First-principles data

We ran r2SCAN on a neutral Rh-on-V antisite in V2RhC (P63/mmc) (32-atom cell, from the pure elements) and found that its ΔEf is 1.69 eV. When the (010) surface of HfTiNi2 (P21/m) (9.9 Å film) is calculated with MS1, the average DOS within approximately ±0.2 eV of the Fermi level is 0.844 states/eV per atom. When Li incorporated on the Mg sublattice (LiMg) in orthorhombic Mg2RuH4 (Cmcm) (1-in-16 replacement) is calculated with SOGGA (remark: doubtful: it includes the strain energy of another functional's geometry), the substitutional energy is 0.94 eV. When a (10-10) slab of NaSrBi (~7 Å thick, indexed on the ordered crystal's axes) is calculated with EV93, the valence band maximum below the vacuum level is 2.81 eV.